Calculated properties

Compound & Symmetry & Case & Theory & Remark & Result \\
\hline
tetragonal ThNI & P4/nmm, No. 129 & free-standing 2D crystal, 2-layer-thick film & MS2 & - & electron affinity 3.18 eV \\
tetragonal CaPt$_{2}$AlGe & P4/nmm, No. 129 & - & r2SCAN meta-GGA & - & formation energy -0.99 eV per atom \\
(110) tetragonal MgInSnBi surface & P4mm, No. 99 & film 12.2 angstroms in thickness & DFT-LDA & - & density of states within about 0.2 eV of the Fermi level 0.469 states/eV per atom \\
La3In5 & Cmcm & - & HSE06 hybrid DFT & - & density of states within about 0.4 eV of the Fermi level 0.583 states/eV per atom; shear modulus (Hill average) 21.33 GPa; Young's modulus (Hill average) 56.51 GPa; Poisson's ratio (Hill average) 0.325 \\
cubic W$_{3}$Mo & Fm-3m, No. 225 & Ta$_{\mathrm{W}}$ (next to 8 W), 1/24 substitution & r2SCAN meta-GGA & doubtful & substitution energy -0.44 eV \\
D022 TaAl$_{3}$ & - & Ru$_{\mathrm{Al}}$ (site 1 of 2), 1/27 substitution & r2SCAN meta-GGA & - & lattice constant a 3.840 Å; lattice constant c 8.492 Å; mean distance from the doped site to its 12 nearest neighbours 2.787 Å; change in volume per atom 0.049 % \\
BaRhF6 & R-3m & O substituting for F, 16.7% O & optPBE-vdW & - & density of states within about 0.4 eV of the Fermi level 0.111 states/eV per atom; spin polarisation near the Fermi level -14.90 %; net spin moment of the cell 2 μB; largest spin moment on one atom 0.924 μB \\
(010) orthorhombic BeHgS$_{2}$ surface & Pmn2$_{1}$, No. 31 & film 22.9 angstroms in thickness & PET-MAD-S 1.6 (machine-learned potential) & - & surface energy 0.34 J/m² \\
triclinic InGa$_{3}$AlSb$_{5}$ & P1, No. 1 & Al$_{\mathrm{Ga}}^{0}$ (site 1 of 3), 30-atom supercell, elemental reference states & TM & doubtful: it includes the strain energy of another functional's geometry & formation energy 0.07 eV \\
hexagonal FeAl$_{6}$Ge$_{2}$ & P-62m, No. 189 & - & r2SCAN meta-GGA & - & density of states within about 0.2 eV of the Fermi level 0.290 states/eV per atom \\
monoclinic WTi$_{2}$VC$_{4}$ & C2/m, No. 12 & - & HSEsol & - & density of states within about 0.2 eV of the Fermi level 0.306 states/eV per atom \\
(001) cubic NiBiSe surface & P2$_{1}$3, No. 198 & film 6.1 angstroms in thickness & HISS & - & ionization energy 5.04 eV \\